{"compound": "Sn3SiGe4", "space_group": "Pmm2", "system": "In substituting for Sn (next to 2 Ge and 2 Sn), 1 in 12", "method": "GGA-PBEsol", "density of states within about 0.4 eV of the Fermi level [states/eV per atom]": 0.135}
{"compound": "Co7Ge2Si2", "space_group": "P3m1", "method": "r2SCAN meta-GGA", "density of states within about 0.4 eV of the Fermi level [states/eV per atom]": 0.843, "spin polarisation near the Fermi level [%]": -45.67, "largest spin moment on one atom [μB]": 1.593}
{"compound": "NbHfBa2O6", "space_group": "I4/mmm", "system": "Se-for-O substitution (SeO), site fraction 1/18", "method": "vdW-DF-C09", "density of states within about 0.4 eV of the Fermi level [states/eV per atom]": 0.251}
{"compound": "MoNiB2", "space_group": "P21/m", "system": "neutral C interstitial, 32-atom cell", "method": "HSE06 hybrid DFT", "density of states within about 0.4 eV of the Fermi level [states/eV per atom]": 0.224}
{"compound": "Sc6Ru3Ir2", "space_group": "Immm", "method": "AM05", "density of states within about 0.4 eV of the Fermi level [states/eV per atom]": 0.583}
{"compound": "InPd5", "space_group": "R32", "system": "neutral B at an interstitial site (B_i), 24-atom host supercell", "method": "rev-vdW-DF2", "density of states within about 0.4 eV of the Fermi level [states/eV per atom]": 0.651}
{"compound": "ZnAg2Pt6", "space_group": "Fmmm", "method": "GGA-PBEsol", "density of states within about 0.4 eV of the Fermi level [states/eV per atom]": 0.894}
{"compound": "SnAl3Hf12", "space_group": "P4/mmm", "system": "neutral Sn-on-Al antisite (SnAl) (site 1 of 2), 32-atom host supercell", "method": "r²SCAN-L", "density of states within about 0.4 eV of the Fermi level [states/eV per atom]": 0.901}
{"compound": "AgAu2PdCa4", "space_group": "R-3m", "system": "neutral Pd-site vacancy (VPd), 32-atom host supercell", "method": "r2SCAN meta-GGA", "density of states within about 0.4 eV of the Fermi level [states/eV per atom]": 0.569}
{"compound": "Zn2SiGeAs4", "space_group": "Ama2", "method": "BLYP", "density of states within about 0.4 eV of the Fermi level [states/eV per atom]": 0.122}
{"compound": "ReWNb2Se8", "space_group": "Pmm2", "system": "In-for-Re substitution (InRe), site fraction 1/4", "method": "HSE06+D3(BJ)", "remark": "doubtful: the cell isn't fully relaxed", "density of states within about 0.4 eV of the Fermi level [states/eV per atom]": 0.179, "spin polarisation near the Fermi level [%]": -44.71, "net spin moment of the cell [μB]": 6.01, "largest spin moment on one atom [μB]": 0.568}
{"compound": "FeCrTa2", "space_group": "Fm-3m", "system": "Cu-for-Fe substitution (CuFe), site fraction 1/8", "method": "r2SCAN meta-GGA", "density of states within about 0.4 eV of the Fermi level [states/eV per atom]": 0.451}
{"compound": "Sn4AgAuNi2", "space_group": "C2/m", "method": "GGA-PBEsol", "density of states within about 0.4 eV of the Fermi level [states/eV per atom]": 0.439, "shear modulus (Hill average) [GPa]": 39.92, "Young's modulus (Hill average) [GPa]": 106.4, "Poisson's ratio (Hill average)": 0.333, "longitudinal speed of sound in a polycrystal [km/s]": 4.056, "transverse speed of sound in a polycrystal [km/s]": 2.032}
{"compound": "Ti5Ge3", "space_group": "P63/mcm", "system": "Rh substituting for Ti (15-fold site), 1 in 20", "method": "GGA-PBEsol", "density of states within about 0.4 eV of the Fermi level [states/eV per atom]": 0.776}
{"compound": "beta-Cu4Ti(100)", "system": "thickness t = 4.5 Å", "method": "HSE06 hybrid DFT", "density of states within about 0.4 eV of the Fermi level [states/eV per atom]": 0.430}
{"compound": "In12La3Mg", "space_group": "P4/mmm", "method": "GGA-PBEsol", "density of states within about 0.4 eV of the Fermi level [states/eV per atom]": 0.460}
{"compound": "Ti4Si2CdSb5", "space_group": "Cm", "system": "distant pair", "method": "r²SCAN+SOC", "density of states within about 0.4 eV of the Fermi level [states/eV per atom]": 0.541}
{"compound": "Sn7Ru2La3", "space_group": "P2/m", "system": "Ga-for-Sn substitution (GaSn) (site 2 of 4), site fraction 1/14", "method": "GGA-PBEsol", "density of states within about 0.4 eV of the Fermi level [states/eV per atom]": 0.655}
{"compound": "Cu5Ru", "space_group": "C2/m", "system": "neutral C at an interstitial site (C_i), 30-atom host supercell", "method": "GGA-PBEsol", "density of states within about 0.4 eV of the Fermi level [states/eV per atom]": 0.478}
{"compound": "Sn2ZrHfSe8", "space_group": "P-1", "method": "rMS-RPBEl", "density of states within about 0.4 eV of the Fermi level [states/eV per atom]": 0.275}
{"compound": "Co7Rh4Ru3", "space_group": "P3m1", "method": "optB86b-vdW", "density of states within about 0.4 eV of the Fermi level [states/eV per atom]": 1.198, "spin polarisation near the Fermi level [%]": -13.91, "largest spin moment on one atom [μB]": 1.711}
{"compound": "ZrRhAl5", "space_group": "P4/mmm", "system": "neutral Rh-on-Zr antisite, 28-atom cell", "method": "r2SCAN meta-GGA", "density of states within about 0.4 eV of the Fermi level [states/eV per atom]": 0.284}
{"compound": "Y8Si3PTe4", "space_group": "R-3m", "system": "Hf substituting for Y (next to 3 Si and 3 Te), 1 in 16", "method": "GGA-PBEsol", "density of states within about 0.4 eV of the Fermi level [states/eV per atom]": 0.263}
{"compound": "Bi2Sc2Sr2S", "space_group": "I4/mmm", "method": "OFR2", "density of states within about 0.4 eV of the Fermi level [states/eV per atom]": 0.985}